Calculated properties

the reaction Rh(C2H4)2(acac)* + H* → Rh(C2H4)2* + Hacac* on Rh(111), Hacac: acetylacetone (enol), acac: acetylacetonate by harmonic transition-state theory on rev-vdW-DF2 (remark: this method missed its lab check on barriers; only an estimate, as no saddle converged) -> log10 of the forward rate constant in s⁻¹ (200 °C, per site at unit coverages) 5.4, log10 of the forward rate constant in s⁻¹ (300 °C, per site at unit coverages) 7.1, log10 of the forward rate constant in s⁻¹ (400 °C, per site at unit coverages) 8.3, log10 of the backward rate constant in s⁻¹ (300 °C, per site at unit coverages) 7.4